DFT results

crystal & system & functional & remark & result \\
\hline
the gas-phase reaction Pb(OiPr)2 → Pb(OH)(OiPr) + propene & - & transition-state theory on ωB97M-V//PBE0-D3(BJ) & not checked against measurements & log10(k∞/s⁻¹) at 200 °C -14.8; log10(k∞/s⁻¹) at 300 °C -9.9; log10(k∞/s⁻¹) at 400 °C -6.4 \\
post-reactive complex for NbBr$_5$ + Al(C$_2$H$_5$)$_3$ → Nb(C$_2$H$_5$)Br$_4$ + Al(C$_2$H$_5$)$_2$Br (ligand exchange, gas phase) & spin singlet & ωB97X-D3(BJ) & - & interatomic distance R(Nb-Br) for the bond cleaved during the reaction 2.74 Å; Mayer bond index of the Nb-Br bond that the reaction cleaves 0.63; interatomic distance R(Al-C) for the bond cleaved during the reaction 3.67 Å; Mayer bond index of the Al-C bond that the reaction cleaves 0.00; Nb–C distance (bond formed in the reaction) 2.14 Å; Mayer bond order (MBO) of the Nb–C bond created during the reaction 1.13 \\